{"compound": "splitting of SiF₃-OAs(OH)₂ (model cluster for arsenic-doped oxide) at its Si–O bond with H₃PO₄ as the etchant in aqueous medium", "system": "3 added explicit waters, c(etchant) = 1 mol/L, along the associative path", "method": "LC-ωPBE-D3(BJ)/SMD//B3LYP-D4", "remark": "this method missed its lab check", "ΔG‡ of TS4 (Si–O bond scission) measured from the separated reactants at 25 °C [kJ mol⁻¹]": 43.4, "relative free energy of the product complex (PC) at 25 °C, with the sum of the isolated reactants set to zero [kJ mol⁻¹]": 22.7}
{"compound": "Si–N bond cleavage by HF together with H₃O⁺ in the silicon nitride cluster model Si(NH₂)₂(OH)-NHSiH₃ in aqueous solution", "system": "3 extra explicit H2O, [preassociated etchant] = 1 M, associative mechanism", "method": "LC-ωPBE-D3(BJ)/SMD//B3LYP-D4", "remark": "this method missed its lab check", "G(TS4) − G(separated reactants) at 25 °C (TS4 involving 3 H transfers) [kJ mol⁻¹]": -81.6, "Gibbs free energy of the fourth intermediate (adduct) relative to the separated reactants at 25 °C [kJ mol⁻¹]": -137.4, "Gibbs energy at 25 °C of the fifth transition state, in which the silicon–nitrogen bond breaks, measured from the separate reactants [kJ mol⁻¹]": -106.6, "relative free energy of the product complex (PC) at 25 °C, with the sum of the isolated reactants set to zero [kJ mol⁻¹]": -141.6}
{"compound": "Ge–Ge bond scission in the Ge model cluster GeHF₂–GeH₃ by F⁻(aq)", "system": "3 added explicit waters, c(etchant) = 1 mol/L, along the associative path", "method": "LC-ωPBE-D3(BJ)/SMD//B3LYP-D4", "remark": "this method missed its lab check", "ΔG(TS4) vs. separated reactants (H transfer, 25 °C) [kJ mol⁻¹]": 129.3, "relative free energy of the product complex (PC) at 25 °C, with the sum of the isolated reactants set to zero [kJ mol⁻¹]": -1.1}
{"compound": "silicon nitride wet-etch step in which water, aided by H₃PO₄, cleaves the Si-N bond of the model cluster Si(NH₂)(OH)₂-N(SiH₃)₂ in aqueous solution", "system": "3 added explicit waters, c(etchant) = 1 mol/L, along the associative path", "method": "r2SCAN-D4/SMD//B3LYP-D4", "remark": "this method missed its lab check", "ΔG‡ of TS4 (Si–N bond scission) measured from the separated reactants at 25 °C [kJ mol⁻¹]": -9.0, "relative free energy of the product complex (PC) at 25 °C, with the sum of the isolated reactants set to zero [kJ mol⁻¹]": -44.1}
{"compound": "OH⁻-induced splitting of Si(OH)₃-NHCH₃ (SiCN model cluster) at its Si–N bond under aqueous conditions", "system": "3 added explicit waters, c(etchant) = 1 mol/L, along the associative path", "method": "LC-ωPBE-D3(BJ)/SMD//B3LYP-D4", "remark": "this method missed its lab check", "ΔG‡ of TS4 (Si–N bond scission) measured from the separated reactants at 25 °C [kJ mol⁻¹]": -4.2, "relative free energy of the product complex (PC) at 25 °C, with the sum of the isolated reactants set to zero [kJ mol⁻¹]": -51.8}
{"compound": "HF₂⁻-induced splitting of SiH(GeH₃)(OH)-GeH₃ (SiGe model cluster) at its Si–Ge bond under aqueous conditions", "system": "3 added explicit waters, c(etchant) = 1 mol/L, along the associative path", "method": "LC-ωPBE-D3(BJ)/SMD//B3LYP-D4", "remark": "this method missed its lab check; in ωB97M-V/SMD it lies below a neighboring minimum, so is no barrier from that side", "ΔG(TS4) vs. separated reactants (H transfer, 25 °C) [kJ mol⁻¹]": 48.9}
{"compound": "aqueous reaction SiF₃-NHSiH₃ + OH⁻ (Si–N scission, SiN_x cluster model)", "system": "3 added explicit waters, c(etchant) = 1 mol/L, along the associative path", "method": "ωB97M-V/C-PCM//B3LYP-D4", "remark": "this method missed its lab check", "ΔG‡ of TS4 (Si–N bond scission) measured from the separated reactants at 25 °C [kJ mol⁻¹]": -41.4, "relative free energy of the product complex (PC) at 25 °C, with the sum of the isolated reactants set to zero [kJ mol⁻¹]": -100.4}
{"compound": "aq. HO₂⁻ oxidation of Ge(SiH₃)(OH)₂-SiH₃ (Ge-Si bond, cluster model for SiGe)", "system": "3 extra explicit H2O, [etchant] = 1 M, multistep oxidation pathway", "method": "LC-ωPBE-D3(BJ)/SMD//B3LYP-D4", "remark": "this method missed its lab check", "Gibbs energy of the fourth transition state relative to the separated reactants (Ge-O forms and O-O breaks, 25 °C) [kJ/mol]": 63.2, "relative free energy of the product complex (PC) at 25 °C, with the sum of the isolated reactants set to zero [kJ mol⁻¹]": -451.9}
{"compound": "the aqueous cleavage of the Si-N bond of Si(NH2)2(OH)-NHSiH3 (a cluster model of silicon nitride) by NH2OH (by its O)", "system": "3 further explicit waters, etchant at 1 mol/L, associative path", "method": "PBE0-D3(BJ)/SMD//B3LYP-D4", "remark": "this method missed its lab check", "ΔG‡ of TS4 (Si–N bond scission) measured from the separated reactants at 25 °C [kJ mol⁻¹]": 39.6, "relative free energy of the product complex (PC) at 25 °C, with the sum of the isolated reactants set to zero [kJ mol⁻¹]": -25.0}
{"compound": "water attack on cluster-modeled SiO₂ (Si(OH)₂F-OSiH₃) with Si-O bond rupture in aqueous solution", "system": "associative pathway in pure water, 3 extra explicit H2O", "method": "PBE0-D3(BJ)/SMD//B3LYP-D4", "remark": "this method missed its lab check", "ΔG‡ of TS4 (Si–O bond scission) measured from the separated reactants at 25 °C [kJ mol⁻¹]": 53.8, "relative free energy of the product complex (PC) at 25 °C, with the sum of the isolated reactants set to zero [kJ mol⁻¹]": 14.5}
{"compound": "the aqueous cleavage of the Si-Si bond of SiH2(OH)-Si(OH)3 (a cluster model of silicon) by HF2⁻", "system": "3 further explicit waters, etchant at 1 mol/L, associative path", "method": "DLPNO-CCSD(T)/CBS//B3LYP-D4 plus ωB97M-V/SMD solvation", "remark": "this method missed its lab check; in ωB97M-V/SMD it lies below a neighboring minimum, so is no barrier from that side", "ΔG(TS4) vs. separated reactants (H transfer, 25 °C) [kJ mol⁻¹]": 66.3}
{"compound": "aqueous reaction Si(NH₂)₂F-NHSiH₃ + HF₂⁻ (Si–N scission, SiN_x cluster model)", "system": "6 added explicit waters, c(etchant) = 1 mol/L, along the associative path", "method": "r2SCAN-D4/SMD//B3LYP-D4", "remark": "this method missed its lab check", "ΔG‡ of TS4 (Si–N bond scission) measured from the separated reactants at 25 °C [kJ mol⁻¹]": 14.2, "relative free energy of the product complex (PC) at 25 °C, with the sum of the isolated reactants set to zero [kJ mol⁻¹]": -62.6}
{"compound": "aqueous cleavage of the Si-O bond of SiF3-OPO(OH)2 (a cluster model of phosphosilicate glass) by F⁻", "system": "3 added explicit waters, c(etchant) = 1 mol/L, along the associative path", "method": "r2SCAN-D4/SMD//B3LYP-D4", "remark": "this method missed its lab check", "Gibbs energy of the fourth transition state relative to the separated reactants (Si-O breaks and 2 H transfers, 25 °C) [kJ/mol]": -67.9, "relative free energy of the product complex (PC) at 25 °C, with the sum of the isolated reactants set to zero [kJ mol⁻¹]": -90.3}
{"compound": "the aqueous cleavage of the Si-Si bond of SiH2-SiH2 in the ring SiH2(SiH2)3 (a cluster model of amorphous silicon) by F⁻", "system": "3 further explicit waters, etchant at 1 mol/L, associative path", "method": "r2SCAN-D4/SMD//B3LYP-D4", "remark": "this method missed its lab check", "ΔG(TS4) vs. separated reactants (H transfer, 25 °C) [kJ mol⁻¹]": 42.9, "relative free energy of the product complex (PC) at 25 °C, with the sum of the isolated reactants set to zero [kJ mol⁻¹]": -68.8}
{"compound": "Si-O bond breaking by H2O, with assistance from H₂SO₄, in the water-solvated Si(OH)₂F-OSiH₃ cluster model of SiO₂", "system": "3 extra explicit H2O, [preassociated etchant] = 1 M, associative mechanism", "method": "LC-ωPBE-D3(BJ)/SMD//B3LYP-D4", "remark": "this method missed its lab check", "ΔG‡ of TS4 (Si–O bond scission) measured from the separated reactants at 25 °C [kJ mol⁻¹]": 68.7, "relative free energy of the product complex (PC) at 25 °C, with the sum of the isolated reactants set to zero [kJ mol⁻¹]": 32.7}
{"compound": "aqueous reaction Si(OH)₃-NH₂ + OH⁻ (Si–N scission, SiN_x cluster model)", "system": "4 added explicit waters, c(etchant) = 1 mol/L, along the associative path", "method": "r2SCAN-D4/SMD//B3LYP-D4", "remark": "this method missed its lab check", "ΔG‡ of TS4 (Si–N bond scission) measured from the separated reactants at 25 °C [kJ mol⁻¹]": -12.3, "relative free energy of the product complex (PC) at 25 °C, with the sum of the isolated reactants set to zero [kJ mol⁻¹]": -59.8}
{"compound": "silicon nitride wet-etch step in which water, aided by H₃PO₄, cleaves the Si-N bond of the model cluster Si(OH)₂F-NHSiH₃ in aqueous solution", "system": "3 added explicit waters, c(etchant) = 1 mol/L, along the associative path", "method": "ωB97M-V/SMD//B3LYP-D4", "remark": "this method missed its lab check", "ΔG‡ of TS4 (Si–N bond scission) measured from the separated reactants at 25 °C [kJ mol⁻¹]": 16.9, "relative free energy of the product complex (PC) at 25 °C, with the sum of the isolated reactants set to zero [kJ mol⁻¹]": -22.0}
{"compound": "the aqueous cleavage of the Si-N bond of Si(NH2)2F-NHSiH3 (a cluster model of silicon nitride) by H3PO4", "system": "4 further explicit waters, etchant at 1 mol/L, associative path", "method": "ωB97M-V/C-PCM//B3LYP-D4", "remark": "this method missed its lab check; in ωB97M-V/SMD it lies below a neighboring minimum, so is no barrier from that side", "ΔG(TS4) vs. separated reactants (H transfer, 25 °C) [kJ mol⁻¹]": -60.5}
{"compound": "aqueous reaction Si(NHSiH₃)₂(NH₂)-NHSiH₃ + HF₂⁻ (Si–N scission, SiN_x cluster model)", "system": "3 added explicit waters, c(etchant) = 1 mol/L, along the associative path", "method": "LC-ωPBE-D3(BJ)/SMD//B3LYP-D4", "remark": "this method missed its lab check", "ΔG‡ of TS4 (Si–N bond scission) measured from the separated reactants at 25 °C [kJ mol⁻¹]": 23.7, "relative free energy of the product complex (PC) at 25 °C, with the sum of the isolated reactants set to zero [kJ mol⁻¹]": -30.1}
{"compound": "aqueous cleavage of the Si-O bond of SiF3-OSO2OH (a cluster model of SiO2 in sulfuric acid) by F⁻", "system": "3 added explicit waters, c(etchant) = 1 mol/L, along the associative path", "method": "LC-ωPBE-D3(BJ)/SMD//B3LYP-D4", "remark": "this method missed its lab check", "ΔG‡ of TS4 (Si–O bond scission) measured from the separated reactants at 25 °C [kJ mol⁻¹]": -103.2, "relative free energy of the product complex (PC) at 25 °C, with the sum of the isolated reactants set to zero [kJ mol⁻¹]": -139.1}
{"compound": "two-HF pathway for Si–N cleavage of the silicon nitride model cluster Si(NH₂)₂(OH)-NHSiH₃ in water", "system": "3 extra explicit H2O, [preassociated etchant] = 1 M, associative mechanism", "method": "LC-ωPBE-D3(BJ)/SMD//B3LYP-D4", "remark": "this method missed its lab check; in ωB97M-V/SMD it lies below a neighboring minimum, so is no barrier from that side", "ΔG(TS4) vs. separated reactants (H transfer, 25 °C) [kJ mol⁻¹]": -70.0}
{"compound": "Si–N bond cleavage by HF together with H₃O⁺ in the silicon nitride cluster model Si(NH₂)₃-NHSiH₃ in aqueous solution", "system": "3 extra explicit H2O, [preassociated etchant] = 1 M, associative mechanism", "method": "ωB97M-V/SMD//B3LYP-D4", "remark": "this method missed its lab check; in ωB97M-V/SMD it lies below a neighboring minimum, so is no barrier from that side", "ΔG(TS4) vs. separated reactants (H transfer, 25 °C) [kJ mol⁻¹]": -116.0}
{"compound": "Si–O bond cleavage in Si(OH)F₂-OSiH₃ (a cluster model of SiO₂) by F⁻ in aqueous solution", "system": "3 added explicit waters, c(etchant) = 1 mol/L, along the associative path", "method": "LC-ωPBE-D3(BJ)/SMD//B3LYP-D4", "remark": "this method missed its lab check", "ΔG‡ of TS4 (Si–O bond scission) measured from the separated reactants at 25 °C [kJ mol⁻¹]": 43.9, "relative free energy of the product complex (PC) at 25 °C, with the sum of the isolated reactants set to zero [kJ mol⁻¹]": -0.2}
{"compound": "Ge–O bond breaking by NH₃(aq) in the oxide of SiGe modeled as a Ge(OH)₃-OSiH₃ cluster", "system": "3 added explicit waters, c(etchant) = 1 mol/L, along the associative path", "method": "ωB97M-V/SMD//B3LYP-D4", "remark": "this method missed its lab check; in ωB97M-V/SMD it lies below a neighboring minimum, so is no barrier from that side", "ΔG‡ of TS4 (Ge–O bond scission) measured from the separated reactants at 25 °C [kJ mol⁻¹]": 44.9}
{"compound": "aqueous reaction SiF₃-N(SiH₃)₂ + NH₂O⁻ (Si–N scission, SiN_x cluster model)", "system": "3 added explicit waters, c(etchant) = 1 mol/L, along the associative path", "method": "ωB97M-V/C-PCM//B3LYP-D4", "remark": "this method missed its lab check", "free energy ΔG at 25 °C of transition state 4 (formation of the Si-O bond) relative to the free reactants [kJ mol⁻¹]": -44.6, "Gibbs free energy of the fourth intermediate (adduct) relative to the separated reactants at 25 °C [kJ mol⁻¹]": -73.4, "G(TS5) − G(separated reactants) for H transfer at 25 °C [kJ mol⁻¹]": -57.4, "free energy of intermediate 5 (adduct) at 25 °C with respect to the separated reactants [kJ mol⁻¹]": -74.0, "relative free energy of the product complex (PC) at 25 °C, with the sum of the isolated reactants set to zero [kJ mol⁻¹]": -102.5}
{"compound": "Si–N bond cleavage by OH⁻ at Si(NH₂)₂-NH in the Si(NH₂)₂NH(SiH₂NH)₂ ring (silicon nitride cluster model) in aqueous solution", "system": "3 added explicit waters, c(etchant) = 1 mol/L, along the associative path", "method": "PBE0-D3(BJ)/SMD//B3LYP-D4", "remark": "this method missed its lab check", "Gibbs energy of the fourth transition state relative to the separated reactants (Si-N breaks and 2 H transfers, 25 °C) [kJ/mol]": 63.5, "relative free energy of the product complex (PC) at 25 °C, with the sum of the isolated reactants set to zero [kJ mol⁻¹]": -28.2}
{"compound": "aqueous cleavage of the Si-O bond of SiF3-OSO2OH (a cluster model of SiO2 in sulfuric acid) by water (helped by H3PO4)", "system": "3 added explicit waters, c(etchant) = 1 mol/L, along the associative path", "method": "ωB97M-V/SMD//B3LYP-D4", "remark": "this method missed its lab check", "ΔG‡ of TS4 (Si–O bond scission) measured from the separated reactants at 25 °C [kJ mol⁻¹]": -35.3, "relative free energy of the product complex (PC) at 25 °C, with the sum of the isolated reactants set to zero [kJ mol⁻¹]": -50.3}
{"compound": "Si-N bond breaking by HF(aq) together with H₃O⁺(aq) in a cluster model of polysilazane or H-rich silicon nitride (SiH₂(NH₂)-NHSiH₃)", "system": "3 extra explicit H2O, [preassociated etchant] = 1 M, associative mechanism", "method": "DLPNO-CCSD(T)/CBS//B3LYP-D4 plus ωB97M-V/SMD solvation", "remark": "this method missed its lab check; in ωB97M-V/SMD it lies below a neighboring minimum, so is no barrier from that side", "ΔG(TS4) vs. separated reactants (H transfer, 25 °C) [kJ mol⁻¹]": -72.4}
{"compound": "Ge–Ge bond scission in the Ge model cluster Ge(GeH₃)F₂–GeH₃ by F⁻(aq)", "system": "3 added explicit waters, c(etchant) = 1 mol/L, along the associative path", "method": "LC-ωPBE-D3(BJ)/SMD//B3LYP-D4", "remark": "this method missed its lab check", "ΔG(TS4) vs. separated reactants (H transfer, 25 °C) [kJ mol⁻¹]": 127.7, "relative free energy of the product complex (PC) at 25 °C, with the sum of the isolated reactants set to zero [kJ mol⁻¹]": -4.0}
{"compound": "SiF₃-OSi(OH)₃ + HF₂⁻ + NH₄⁺ reaction (aqueous, Si-O cleavage, SiO₂ cluster model)", "system": "3 extra explicit H2O, [preassociated etchant] = 1 M, associative mechanism", "method": "r2SCAN-D4/SMD//B3LYP-D4", "remark": "this method missed its lab check", "ΔG‡ of TS4 (Si–O bond scission) measured from the separated reactants at 25 °C [kJ mol⁻¹]": -27.6, "relative free energy of the product complex (PC) at 25 °C, with the sum of the isolated reactants set to zero [kJ mol⁻¹]": -30.9}
{"compound": "the aqueous cleavage of the Si-N bond of SiF3-NHSiH3 (a cluster model of silicon nitride) by NH3", "system": "3 further explicit waters, etchant at 1 mol/L, associative path", "method": "r2SCAN-D4/SMD//B3LYP-D4", "remark": "this method missed its lab check", "ΔG‡ of TS4 (Si–N bond scission) measured from the separated reactants at 25 °C [kJ mol⁻¹]": -9.4, "relative free energy of the product complex (PC) at 25 °C, with the sum of the isolated reactants set to zero [kJ mol⁻¹]": -37.1}
{"compound": "the aqueous cleavage of the Si-O bond of SiF3-OB(OH)3⁻ (a cluster model of borosilicate glass) by HF", "system": "3 further explicit waters, etchant at 1 mol/L, associative path", "method": "PBE0-D3(BJ)/SMD//B3LYP-D4", "remark": "this method missed its lab check; in ωB97M-V/SMD it lies below a neighboring minimum, so is no barrier from that side", "ΔG(TS4) vs. separated reactants (H transfer, 25 °C) [kJ mol⁻¹]": -16.6}